DFT results

Q: What does PBEsol ΔSCF on r2SCAN+rVV10 geometries give for an S atom (bonded to 2 Ru and Al of the surface) of adsorbed atomic S on clean RuAl(110) surface (surface coverage 1.00 nm⁻²) (remark: its lab check passed, but had no case like this)?
A: The S 2p3/2 binding energy (referenced to the Fermi level, calibrated to one measured line) is 161.49 eV.

Q: What does RPBE ΔSCF on r2SCAN+rVV10 geometries give for an S atom (bonded to H and C, and to Ni of the surface) of intact adsorbed MeSH on clean (010) face of orthorhombic NiSi (Pnma, shortest axis b) (surface coverage 0.89 nm⁻²) (remark: its lab check passed, but had no case like this; the thin slab distorts; the surface is metastable, as it has a lower form; at best metastable, as a reacted form is lower)?
A: The S 2p3/2 binding energy (referenced to the Fermi level, calibrated to one measured line) is 163.86 eV.

Task: estimate the r2SCAN ΔSCF on r2SCAN+rVV10 geometries result for an S atom (in FS; bonded to F, and to Si of the surface) of reacted SF4 (split into FS (on Si) and 3 × F (on Si)) on unpassivated silicon (100) in the p(2×2) tilted-dimer structure (surface coverage 0.85 nm⁻²) (remark: its lab check passed, but had no case like this; other products may be lower; less sure, as electrons probably drifted into a level that the hole pulls down).
Answer: S 2p3/2 BE (vs. E<sub>vac</sub> of the adsorbate-free surface, one-point calibration to experiment) 168.11 eV

Q: What does HSE06 ΔSCF on r2SCAN+rVV10 geometries give for a surface S atom (bonded to 3 Zn; accepting an H bond from S; 1.9 Å below the surface's top heavy atom; one of 4 alike) of zinc-blende ZnS(110), with one H2S for each top Zn, a third of them split into SH and H (remark: its lab check passed, but had no case like this; the surface is metastable, as it has a lower form)?
A: The S 2p3/2 core ionization energy (vacuum-level reference, calibrated using one measured peak) is 166.08 eV and the XPS chemical shift of S 2p3/2 from the substrate component is -0.28 eV.

Task: estimate the r2SCAN ΔSCF on r2SCAN+rVV10 geometries result for an S atom (in SH; bonded to H, and to Si of the surface; donating an H bond to N) of reacted H2S (split into SH (on Si) and H (on N)) on bare (0001)-oriented β-Si<sub>3</sub>N<sub>4</sub> surface (surface coverage 0.67 nm⁻²) (remark: its lab check passed, but had no case like this; the surface is metastable, as it has a lower form; other products may be lower).
Answer: S 2p3/2 BE (vs. E<sub>vac</sub> of the adsorbate-free surface, one-point calibration to experiment) 167.33 eV

Task: estimate the r2SCAN ΔSCF on r2SCAN+rVV10 geometries result for an S atom (in F4S; bonded to 4 F) of reacted SF6 (split into F4S (on Co) and 2 × F (on Co)) on bare (0001)-oriented cobalt surface (surface coverage 1.19 nm⁻²) (remark: its lab check passed, but had no case like this; other products may be lower).
Answer: S 2p3/2 binding energy (referenced to the Fermi level, calibrated to one measured line) 168.06 eV

Task: estimate the RPBE ΔSCF on r2SCAN+rVV10 geometries result for an S atom (in F3S, which has no bond to the surface; bonded to 3 F) of reacted SF6 (split into F3S (with no bond to the surface) and 3 × F (on Cu)) on bare (111)-oriented copper surface (surface coverage 1.14 nm⁻²) (remark: its lab check passed, but had no case like this; other products may be lower; a charge-transfer final state, so the main line may lie higher).
Answer: S 2p3/2 binding energy (referenced to the Fermi level, calibrated to one measured line) 168.43 eV

Q: What does PBEsol ΔSCF on r2SCAN+rVV10 geometries give for an S atom (in a molecule with no bond to the surface; bonded to 2 C) of intact adsorbed thiophene on a-Al<sub>2</sub>O<sub>3</sub> functionalized with OH at 7.2 groups/nm² (surface coverage 0.90 nm⁻²) (remark: its lab check passed, but had no case like this; one small patch, and a learned potential made the glass; the surface is metastable, as it has a lower form; a bond of the surface opens)?
A: The S 2p3/2 BE (vs. E<sub>vac</sub> of the adsorbate-free surface, one-point calibration to experiment) is 169.12 eV.

Task: estimate the RPBE ΔSCF on r2SCAN+rVV10 geometries result for an S atom (bonded to 2 Si and Co of the surface) of reacted COS (split into CO (on Co) and S (on Co and Si)) on bare CoSi2(111), ending in a Si-Co-Si trilayer (coverage 0.91 per nm²) (remark: its lab check passed, but had no case like this; other products may be lower).
Answer: S 2p3/2 binding energy (referenced to the Fermi level, calibrated to one measured line) 161.32 eV

Q: What does HSE06 ΔSCF on r2SCAN+rVV10 geometries give for an S atom (bonded to H and C, and to Si of the surface) of intact adsorbed BuSH on dried amorphous SiO<sub>2</sub> substrate with exposed, strained silicon sites and 1.4 × 10¹⁴ free OH groups per cm² (surface coverage 0.69 nm⁻²) (remark: its lab check passed, but had no case like this; one small patch, and a learned potential made the glass; the surface is metastable, as it has a lower form)?
A: The S 2p3/2 BE (vs. E<sub>vac</sub> of the adsorbate-free surface, one-point calibration to experiment) is 170.88 eV.

Task: estimate the HSE06 ΔSCF on r2SCAN+rVV10 geometries result for an S atom (in SH; bonded to H, and to Zn of the surface; accepting an H bond from O) of reacted H2S (split into SH (on Zn) and H (on O)) on hydroxylated w-ZnO(0001) with a bridging OH coverage of 5.6 nm⁻² (surface coverage 0.92 nm⁻²) (remark: its lab check passed, but had no case like this; the slab has an unscreened polarization field; the slab's own field lowers the top's lines by roughly 0.2 eV against the substrate's; other products may be lower).
Answer: S 2p3/2 BE (vs. E<sub>vac</sub> of the adsorbate-free surface, one-point calibration to experiment) 165.30 eV

Task: estimate the PBEsol ΔSCF on r2SCAN+rVV10 geometries result for an S atom (in C2H5S; bonded to C, and to 2 Hf of the surface) of the adsorbed product of the step OH* + EtSH → SEt* + H2O on monoclinic HfO<sub>2</sub>(-111) hydroxylated to 2.3 bridged and 2.3 terminal OH groups/nm² (surface coverage 0.76 nm⁻²) (remark: its lab check passed, but had no case like this; the product may have lower forms).
Answer: S 2p3/2 BE (vs. E<sub>vac</sub> of the adsorbate-free surface, one-point calibration to experiment) 166.67 eV

Task: estimate the PBEsol ΔSCF on r2SCAN+rVV10 geometries result for an S atom (bonded to H and C, and to 2 Mo of the surface) of intact adsorbed HexSH on O(2×1)/Mo(110) with threefold-hollow adsorption at θ_O = 0.5 (surface coverage 0.89 nm⁻²) (remark: its lab check passed, but had no case like this; at best metastable, as a reacted form is lower).
Answer: S 2p3/2 binding energy (referenced to the Fermi level, calibrated to one measured line) 163.90 eV

Task: estimate the PBEsol ΔSCF on r2SCAN+rVV10 geometries result for an S atom (bonded to 2 C, and to Ti of the surface) of intact adsorbed thiophene on pristine (001) facet of C54-type TiSi<sub>2</sub> (surface coverage 0.64 nm⁻²) (remark: its lab check passed, but had no case like this; the thin slab distorts; the surface is metastable, as it has a lower form).
Answer: S 2p3/2 binding energy (referenced to the Fermi level, calibrated to one measured line) 163.38 eV

Task: estimate the r2SCAN ΔSCF on r2SCAN+rVV10 geometries result for an S atom (in OS; bonded to O, and to Ni and Al of the surface) of reacted SOCl2 (split into OS (on Al and Ni) and 2 × Cl (on Al and Ni)) on clean NiAl(110) surface (surface coverage 1.08 nm⁻²) (remark: its lab check passed, but had no case like this; other products may be lower).
Answer: S 2p3/2 binding energy (referenced to the Fermi level, calibrated to one measured line) 162.60 eV

Task: estimate the r2SCAN ΔSCF on r2SCAN+rVV10 geometries result for an S atom (bonded to 6 F) of gaseous sulfur hexafluoride (SF6) (isolated molecule).
Answer: S 2p3/2 core ionization energy (vacuum-level reference, calibrated using one measured peak) 180.09 eV, S 2p3/2 binding energy shift relative to S bonded to 2 H in gas-phase H<sub>2</sub>S 9.89 eV, S 2p3/2 BE shift, initial-state part (reference: S bonded to 2 H in gas-phase H<sub>2</sub>S) 10.07 eV and core-hole screening part of the S 2p3/2 CLS relative to S coordinated to 2 H in an isolated H<sub>2</sub>S molecule -0.18 eV

Q: What does PBEsol ΔSCF on r2SCAN+rVV10 geometries give for an S atom (in C2H5S; bonded to C, and to 2 La of the surface; accepting an H bond from O) of the adsorbed product of the step OH* + EtSH → SEt* + H2O on hydroxylated (0001) surface of hexagonal La<sub>2</sub>O<sub>3</sub> with 10.0 OH groups per nm² (surface coverage 0.83 nm⁻²) (remark: its lab check passed, but had no case like this; one of several forms of this termination; the surface is metastable, as it has a lower form; the product may have lower forms; a little less sure, as it converged slowly)?
A: The S 2p3/2 BE (vs. E<sub>vac</sub> of the adsorbate-free surface, one-point calibration to experiment) is 165.16 eV.

Task: estimate the r2SCAN ΔSCF on r2SCAN+rVV10 geometries result for an S atom (bonded to H and C, and to 2 Ru of the surface) of intact adsorbed PhSH on bare Ru(0001) (coverage 0.99 per nm²) (remark: its lab check passed, but had no case like this; at best metastable, as a reacted form is lower).
Answer: S 2p3/2 binding energy (referenced to the Fermi level, calibrated to one measured line) 164.17 eV

Task: estimate the r2SCAN ΔSCF on r2SCAN+rVV10 geometries result for an S atom (bonded to H and C, and to Ga of the surface) of intact adsorbed EtSH on clean amorphous InGaZnO<sub>4</sub> (surface coverage 0.86 nm⁻²) (remark: its lab check passed, but had no case like this; one small patch, and a learned potential made the glass; at best metastable, as a reacted form is lower).
Answer: S 2p3/2 BE (vs. E<sub>vac</sub> of the adsorbate-free surface, one-point calibration to experiment) 169.50 eV

Task: estimate the PBEsol ΔSCF on r2SCAN+rVV10 geometries result for an S atom (in F2S; bonded to 2 F, and to O and Ir of the surface) of reacted SF4 (split into F2OS (with O from the slab, on Ir) and 2 × F (on Ir)) on Ir(111), with a quarter layer of O in fcc hollows (2×2) (coverage 0.98 per nm²) (remark: its lab check passed, but had no case like this; other products may be lower).
Answer: S 2p3/2 binding energy (referenced to the Fermi level, calibrated to one measured line) 167.23 eV

Q: What does RPBE ΔSCF on r2SCAN+rVV10 geometries give for an S atom (bonded to 3 Rh of the surface) of adsorbed atomic S on bare Rh(111) (coverage 1.01 per nm²)?
A: The S 2p3/2 binding energy (referenced to the Fermi level, calibrated to one measured line) is 161.67 eV.

Task: estimate the HSE06 ΔSCF on r2SCAN+rVV10 geometries result for an S atom (in SH; bonded to H, and to 2 Zr of the surface; accepting an H bond from O) of reacted H2S (split into SH (on Zr) and H (on O)) on hydroxylated monoclinic ZrO2(-111), with 4.5 bridging OH per nm² (coverage 0.75 per nm²) (remark: its lab check passed, but had no case like this; other products may be lower).
Answer: S 2p3/2 BE (vs. E<sub>vac</sub> of the adsorbate-free surface, one-point calibration to experiment) 166.51 eV

Task: estimate the PBEsol ΔSCF on r2SCAN+rVV10 geometries result for an S atom (in SH; bonded to H, and to 2 Ta of the surface) of reacted H2S (split into SH (on Ta) and H (on Ta)) on uncovered, distorted (100) face of TaN in its cubic phase (surface coverage 0.65 nm⁻²) (remark: its lab check passed, but had no case like this; the thin slab distorts; the surface is metastable, as it has a lower form; the slab is probably too thin, so it may be 0.4 eV off; other products may be lower).
Answer: S 2p3/2 binding energy (referenced to the Fermi level, calibrated to one measured line) 162.61 eV

Q: What does PBEsol ΔSCF on r2SCAN+rVV10 geometries give for an S atom (in CH3O3S; bonded to 3 O and C) of the adsorbed product of the step OH* + MeSO3H → O3SMe* + H2O on hydroxyl-covered MgO(111) bearing 13.1 bridge-bonded OH per nm² (surface coverage 1.09 nm⁻²) (remark: its lab check passed, but had no case like this; the product may have lower forms)?
A: The S 2p3/2 BE (vs. E<sub>vac</sub> of the adsorbate-free surface, one-point calibration to experiment) is 171.34 eV.